Calculations on a (0001)-oriented hexagonal NbSi2 surface (13.2 Å thin film) with GGA-PBE yield a WF of 4.04 eV. Experimentally, NbSi2 (P6222) has a work function of 4.19 eV (298 K).